DFT results

[HSE06 on r2SCAN+rVV10 geometries] O-deficient Sc-doped monoclinic Hf0.5Zr0.5O2 (P21/c), 6.25% of cations replaced by Sc, 1.56% of O sites vacant to balance the dopant and 3.12% more vacant and uncompensated, fully relaxed, single Hf15Zr15Sc2O61 SQS (remark: not checked against measurements): ΔE_HOMO relative to the polar Pca2_1 phase, aligned at the anions = 0.17 eV, CBM relative to the polar Pca21 phase's CBM, anion-aligned = 0.08 eV
[r²SCAN] amorphous ternary oxide containing indium and gallium in a mole ratio of 1 to 5, O atom (bonded to 3 Ga; 2.71 Å from the defect) at interstitial H (charge -1; as H on metal; nearest metals Ga at 1.6 Å, Ga at 2.6 Å, Ga at 3.1 Å, Ga at 3.2 Å and Ga at 3.3 Å) (remark: not checked against measurements; a learned potential made the glass; usually not the lowest form at this charge; without the cell's charged background, about 0.2 eV higher per unit of positive charge; with the core hole its sign may differ): initial-state O 1s binding energy relative to the average for oxygen in the defect-free film = -0.43 eV, change in the atom's initial-state O 1s binding energy on introducing the defect = -0.21 eV
[HSE06-D3//r2SCAN+rVV10] H2 on dehydrated amorphous SiO2 with strained, exposed Si and 1.4 free OH/nm², adsorbed as the whole molecule, 0.69 per square nanometre (remark: the same calculation in r2SCAN+rVV10 missed its lab check; one small patch, and a learned potential made the glass; the surface is metastable, as it has a lower form): E_slab+ads − E_slab − E_ads,free = -0.11 eV
[RPA+rSE@PBEsol//r2SCAN+rVV10] HCl(ads) on β-Si3N4(10-10), surface termination 4.5 NH2/nm² + 4.5 NH/nm², adsorbed as the whole molecule, 0.76 per square nanometre (remark: not checked against measurements; at best metastable, as a reacted form is lower in r2SCAN+rVV10): E_slab+ads − E_slab − E_ads,free = -0.19 eV
[LAK on r2SCAN geometries] amorphous InGaZnO4, Ga atom (bonded to 5 O; to 6 O without the defect; 2.34 Å from the defect) at an O vacancy (charge +2; the missing O was bonded to 2 In and 2 Ga; nearest metals Ga at 2.2 Å, In at 2.3 Å, Ga at 2.3 Å, In at 2.7 Å and Zn at 3.0 Å) (remark: such values missed their lab check; a learned potential made the glass; includes a lasting rearrangement of the glass): C_Q(⁷¹Ga) = 17.8 MHz
[r2SCAN+rVV10//rev-vdW-DF2] the reaction cyclo[C(CHCH2)CHCHCHCHCH]* + O* → cyclo[C(CHCH)CHCHCHCHCH]* + OH* on Mo(110) (remark: the same calculation in rev-vdW-DF2 missed its lab check): barrier height from the separately adsorbed reactants = 1.44 eV
[dielectric-dependent range-separated hybrid r2SCAN] B on N's site in free-standing monolayer h-BN: lowest-energy charge state for a mid-gap Fermi level = 0.00 e, highest stable charge state = 1 e, stable charge state, min. = -1 e
[scalar-relativistic r2SCAN] pair of neutral C and I atoms in vacuum, lowest state found, φ defined by V(r) = (Z_1Z_2e²/4πε_0r)φ(r) (remark: not checked against measurements; the basis may hold a barely bound electron too tightly): screening function of the repulsive pair potential at 0.15 Å = 0.341
[harmonic transition-state theory on rev-vdW-DF2] surface step AlI2* + CoCl2* → AlClI2* + CoCl* on the Al/Co-terminated (110) face of CoAl (remark: this method missed its lab check on barriers; an adsorbate has partly split; the program warned about an electronic state; close to its periodic image, so may depend on the cell's size; only an estimate, as no saddle converged; further bonds break past the saddle): common logarithm of the rate constant of the back reaction in s⁻¹ per site, at 300 °C and unit coverages = 6.1
[rev-vdW-DF2] interstitial F in the subsurface of Si-terminated C54-TiSi2(111), axes a < b < c, 1.5 F atoms/nm², most stable site 2.15 to 4.3 Å deep (remark: the clean surface is partly reconstructed; a host atom moved far off its site): greatest distance moved by a host atom = 1.32 Å, strain energy in the host matrix = 1.89 eV
[GGA-PBEsol] a 6-atom W cluster on bare Si(100), with buckled dimers (p(2×2)), lowest form found, unreacted with the surface (remark: the same calculation in r2SCAN+rVV10 missed its lab check; may include a change of the surface itself; an atom lies within the surface; rests on an intact structure that is metastable against reacting with the surface): energy gain per atom on clustering of isolated adatoms (positive if clustering is favourable) = 0.96 eV
[harmonic transition-state theory on optB88-vdW//rev-vdW-DF2] the reaction AlH2(Cp)* → AlH2* + (Cp)* on Al-terminated γ-TiAl(110) (remark: the same calculation in rev-vdW-DF2 missed its lab check on barriers; a bond is so stretched that an adsorbate may be little more than its pieces): log10 of the forward rate constant in s⁻¹ at 200 °C = 5.3, log10 of the forward rate constant in s⁻¹ at 300 °C = 6.6, log10 of the forward rate constant in s⁻¹ at 400 °C = 7.5
[B3LYP-D4/C-PCM] acid hydrolysis of the Al–O bond in the Al2O3 cluster model Al(OH)F(H2O)-OAl(OH)2(H2O) by aqueous H3O⁺, reactants plus 3 explicit H2O, etchant conc. 1 M, hydrolysis route (remark: this method missed its lab check; the metal has fewer neighbors than in many solids, so may react far more easily than its film; the metal may hold too few waters; ωB97M-V's barriers on metals are below measured ones; forms with a further bridge, which can be much lower, were left out): G(top) − G(bottom) at 25 °C for the two points that set the ωB97M-V barrier = 56.7 kJ/mol
[optB88-vdW//rev-vdW-DF2] reaction AlH2(N(CH3)3)* → AlH(N(CH3)3)* + H* on Al-terminated θ-CuAl2(001) (remark: the same calculation in rev-vdW-DF2 missed its lab check; the surface itself rearranges): forward barrier E_a,fwd, referenced to the adsorbed reactant = 0.44 eV
[RPBE ΔSCF on r2SCAN+rVV10 geometries] bare Cu(111), O atom (bonded to C, and to Cu of the surface) of intact adsorbed benzaldehyde, coverage 1.14 per nm² (remark: not checked against measurements): core-level O 1s binding-energy shift (relative to O bonded to C in gaseous benzaldehyde, after adding the adsorbate-free surface's work function) = -2.40 eV
[harmonic transition-state theory on rev-vdW-DF2] the reaction cyclo[CH(O)CHCHCHCHCH]* → C6H6* + O* on Rh(111) (remark: this method missed its lab check on barriers): log10 of the forward rate constant in s⁻¹ at 200 °C = 5.9, log10 of the forward rate constant in s⁻¹ at 300 °C = 7.1, log10 of the forward rate constant in s⁻¹ at 400 °C = 8.0, common logarithm of the rate constant of the back reaction in s⁻¹ per site, at 300 °C and unit coverages = -2.0
[r2SCAN+rVV10] antipolar orthorhombic (Pbca) Hf0.5Zr0.5O2 doped with 6.25 cat.% La, charge-compensated by oxygen vacancies on 1.56% of the O sites, epitaxial constraint: polar phase (001), biaxial strain -1%, orientation of lowest energy for this phase, 1 SQS, Hf15Zr15La2O63 (remark: not checked against measurements): energy relative to the polar orthorhombic Pca2_1 film = -15.0 meV per formula unit
[PBEsol + Kubo-Greenwood] Al3Ru2 [I4/mmm], Al randomly substituted for Ru, 12.0 defects per 100 lattice sites, i.e. 30% of the Ru sublattice, static lattice, directionally averaged (remark: not checked against measurements; the true value may be far higher, owing to localization): residual resistivity ρ_0 = 327 μΩ cm, specific residual resistivity of the defects ρ_0/c = 27 μΩ cm per % of sites
[r2SCAN+rVV10] clean Ru(0001), C atom (in C2H3O; bonded to 3 H and C) of reacted MeCHO (split into C2H3O (on Ru) and H (on Ru)), coverage 0.99 × 10¹⁴ cm⁻² (remark: other products may be lower): internuclear distance of the carbon-hydrogen bond = 1.09 Å, r(C-C) = 1.50 Å, Δz above the uppermost heavy atom of the adsorbate-free surface = 3.1 Å
[harmonic transition-state theory on optB88-vdW//rev-vdW-DF2] reaction Ta((CH3)3CN)(NH2)* → Ta((CH3)3CN)* + NH2* on N-terminated ε-TaN(10-11) (remark: the same calculation in rev-vdW-DF2 missed its lab check on barriers): log10 of the forward rate constant in s⁻¹ at 200 °C = 3.1, log10 of the forward rate constant in s⁻¹ at 300 °C = 4.9, log10 of the forward rate constant in s⁻¹ at 400 °C = 6.1, common logarithm of the rate constant of the back reaction in s⁻¹ per site, at 300 °C and unit coverages = 7.1
[ωB97M-V/C-PCM//B3LYP-D4] aqueous reaction of water with the SiGeSn model cluster SiH3-SnH3 that breaks the Si–Sn bond, model with 3 extra explicit waters, reacting directly in pure water without forming an adduct (remark: this method missed its lab check): activation free energy at 25 °C (largest rise from the reactants or any earlier minimum) = 77.9 kJ/mol, log10 of the reaction rate per bond in 1/s from the Eyring equation for pure water at 25 °C = -0.9
[r2SCAN ΔSCF on r2SCAN+rVV10 geometries] clean MgO(100) surface, C atom (bonded to 3 H and N; one of 8 alike) of intact adsorbed Ti(NMe2)4, coverage 0.71 × 10¹⁴ cm⁻² (remark: not checked against measurements): C 1s binding energy shift relative to C bonded to 3 H and N in gas-phase TDMAT = -0.65 eV, initial-state part of the C 1s shift (relative to C bonded to 3 H and N in gaseous Ti(NMe2)4) = 0.20 eV, final-state (screening) part of the C 1s shift (relative to C bonded to 3 H and N in gaseous Ti(NMe2)4) = -0.85 eV
[r2SCAN+rVV10] single Sc adatom on suspended graphene containing a triple vacancy, at the site where it adsorbs (remark: the spin state depends on the k-mesh): local magnetic moment on the Sc atom from Hirshfeld partitioning = 0.06 Bohr magnetons, total magnetic moment = 1 Bohr magnetons
[r2SCAN ΔSCF on r2SCAN+rVV10 geometries] gaseous butanethiol (BuSH), C atom (bonded to 2 H, C and S), isolated gas-phase molecule: C 1s XPS binding energy on the vacuum scale with single-line experimental calibration = 291.28 eV, C 1s chemical shift referenced to the carbon atom bonded to 4 H in the free CH4 molecule = 0.44 eV, initial-state component of the C 1s binding energy shift with respect to C coordinated by 4 H atoms in gaseous CH4 = 1.48 eV, final-state contribution to the C 1s core-level shift relative to C bonded to 4 H in gas-phase CH4 = -1.04 eV